First-principles data

Crystal, Space group, System, Functional, Result, experimental value
A-type Y2O3, P-3m1, no spin, r²SCAN, calculated density 5.54 g/cc; cohesive energy E_c 7.17 eV/atom, "Y2O3 (bixbyite, Ia-3): density 5.06 g/cm³ (single crystal); Y2O3 (cubic, Ia-3): cohesive energy 7.27 eV per atom (atomization enthalpy at 298 K, thermochemical cycle)"
Ca5Al6O14, Cmc21, -, r²SCAN, calculated density 3.06 g/cc; energy above the convex hull of competing phases 0 meV atom⁻¹; cohesive energy E_c 6.18 eV/atom, density 3067 kg/m³ (X-ray density)
Ba2HfTaO6, Fm-3m, -, r²SCAN, calculated density 8.59 g/cc; energy above the convex hull of competing phases 37 meV atom⁻¹; cohesive energy E_c 6.93 eV/atom; DOS at the Fermi level 0.21 per eV per atom, -
monoclinic NaCaPbBiMn6O16, "Pm, #6", -, r²SCAN+U+rVV10, calculated density 5.69 g/cc; energy above the convex hull of competing phases 18 meV atom⁻¹, -